Calculated properties

platinum(100)/magnesium selenide (100) by r²SCAN+rVV10 with HSE06 band edges (remark: this method failed a lab check: a barrier's change between two metals on one substrate) => n-type barrier height 0.573 eV, p-type barrier height 1.96 eV
Nb$_3$B$_4$(001)/In$_6$WO$_{12}$(12$\bar{3}$$\bar{1}$) by r²SCAN+rVV10 with HSE06 band edges (remark: this method failed a lab check: a barrier's change between two metals on one substrate) => n-type barrier height 0.117 eV, p-type barrier height 3.60 eV
Fm-3m Pt(111) on Pca21 HfO2(210) by r²SCAN+rVV10 with HSE06 band edges (remark: this method failed a lab check: a barrier's change between two metals on one substrate) => n-type barrier height 3.36 eV, p-type barrier height 2.68 eV [experiment: Pt on HfO2: Schottky barrier for electrons = 3.3 eV (film, from band gap minus valence band offset, XPS), Schottky barrier for holes = 2.8 eV (film, 298 K, insulator valence band top to Pt Fermi level, XPS valence band spectra)]
Pnma Ru2Si(010) on Fm-3m Cs2ZrCl6(110) by r²SCAN+rVV10 with HSE06 band edges (remark: this method failed a lab check: a barrier's change between two metals on one substrate) => n-type barrier height 0.727 eV, p-type barrier height 4.20 eV
monolayer phosphorene on Sb(0001) by r²SCAN+rVV10 with HSE06 band edges (remark: this method failed a lab check: a barrier's change between two contacts, against spectra) => n-type barrier height 0.551 eV, p-type barrier height 0.966 eV
tantalum(100)/lanthanum oxychloride (001), fit 2 by r²SCAN+rVV10 with HSE06 band edges (remark: this method failed a lab check: a barrier's change between two metals on one substrate) => n-type barrier height 0.971 eV, p-type barrier height 4.63 eV
gold(110)/InGa$_3$N$_4$(010) [wurtzite (11-20)] by r²SCAN+rVV10 with HSE06 band edges (remark: this method failed a lab check: a barrier's change between two metals on one substrate) => n-type barrier height 0.618 eV, p-type barrier height 1.57 eV
cubic tantalum nitride (100)/IGZO(11$\bar{2}$0) by r²SCAN+rVV10 with HSE06 band edges (remark: this method failed a lab check: a barrier's change between two metals on one substrate) => n-type barrier height -0.281 eV, p-type barrier height 3.27 eV
molybdenum phosphide (10$\bar{1}$1)/LuNiSb(110) by r²SCAN+rVV10 with HSE06 band edges (remark: this method failed a lab check: a barrier's change between two metals on one substrate) => n-type barrier height 0.224 eV, p-type barrier height 0.120 eV
tungsten carbide (10$\bar{1}$0)/Cu$_2$SiS$_3$(010) by r²SCAN+rVV10 with HSE06 band edges (remark: this method failed a lab check: a barrier's change between two metals on one substrate) => n-type barrier height 1.40 eV, p-type barrier height 1.10 eV
molybdenum phosphide (0001)/ruthenium disulfide (100) by r²SCAN+rVV10 with HSE06 band edges (remark: this method failed a lab check: a barrier's change between two metals on one substrate) => n-type barrier height 0.130 eV, p-type barrier height 1.62 eV
Ir$_3$Si(101)/yttrium disilicate (110) by r²SCAN+rVV10 with HSE06 band edges (remark: this method failed a lab check: a barrier's change between two metals on one substrate) => n-type barrier height 2.97 eV, p-type barrier height 3.64 eV
Mo$_2$GaC(0001)/monoclinic HZO(001) [ferroelectric hafnia (100)] by r²SCAN+rVV10 with HSE06 band edges (remark: this method failed a lab check: a barrier's change between two metals on one substrate) => n-type barrier height 1.76 eV, p-type barrier height 3.96 eV
gold(100)/calcium telluride (100) by r²SCAN+rVV10 with HSE06 band edges (remark: this method failed a lab check: a barrier's change between two metals on one substrate) => n-type barrier height 0.956 eV, p-type barrier height 1.07 eV
Sr$_5$Si$_3$/germanium(110) by r²SCAN with HSE06 band edges => n-type barrier height 0.539 eV, p-type barrier height 0.114 eV
P-3m1 Ta2C(0001) on Fm-3m Li3Sb(111) by r²SCAN+rVV10 with HSE06 band edges (remark: this method failed a lab check: a barrier's change between two metals on one substrate) => n-type barrier height -0.00553 eV, p-type barrier height 1.03 eV
Pm-3m LaCd(100) on Cmcm BaZnOS(010) by r²SCAN+rVV10 with HSE06 band edges (remark: this method failed a lab check: a barrier's change between two metals on one substrate) => n-type barrier height 0.110 eV, p-type barrier height 3.27 eV
Sc$_3$InN(110)/RbDyO$_2$(10$\bar{1}$4) by r²SCAN+rVV10 with HSE06 band edges (remark: this method failed a lab check: a barrier's change between two metals on one substrate; 4f levels left out) => n-type barrier height 0.811 eV, p-type barrier height 4.23 eV
zirconium digermanide (010)/hafnium disulfide (0001) by r²SCAN+rVV10 with HSE06 band edges (remark: this method failed a lab check: a barrier's change between two metals on one substrate) => n-type barrier height 0.218 eV, p-type barrier height 1.63 eV
Co$_2$MnSi(110)/potassium hydride (110), fit 4 by r²SCAN+rVV10 with HSE06 band edges (remark: this method failed a lab check: a barrier's change between two metals on one substrate) => n-type barrier height 1.37 eV, p-type barrier height 3.14 eV
LaCu$_2$(10$\bar{1}$1)/tin selenide (010) [Cmcm] by r²SCAN+rVV10 with HSE06 band edges (remark: this method failed a lab check: a barrier's change between two metals on one substrate) => n-type barrier height -0.174 eV, p-type barrier height 0.664 eV
P63/mmc Ti3SiC2(0001) on P21/c La2SiO5(010) by r²SCAN+rVV10 with HSE06 band edges (remark: this method failed a lab check: a barrier's change between two metals on one substrate) => n-type barrier height 1.19 eV, p-type barrier height 5.05 eV
molybdenum disilicide (001)/osmium monosilicide (100) by r²SCAN+rVV10 with HSE06 band edges (remark: this method failed a lab check: a barrier's change between two metals on one substrate) => n-type barrier height 0.691 eV, p-type barrier height 0.103 eV
zirconium trisulfide monolayer/aluminum(100) by r²SCAN+rVV10 with HSE06 band edges (remark: this method failed a lab check: a barrier's change between two contacts, against spectra) => n-type barrier height 0.123 eV, p-type barrier height 1.90 eV